Calculated properties

When Hf diffusion along the Σ7 (21-30)[0001] symmetric tilt grain boundary in hcp Ru is calculated with DFT-r2SCAN (remark: this method missed its lab check), the segregation energy from its most stable site in bulk Ru (negative if bound) is -1.93 eV.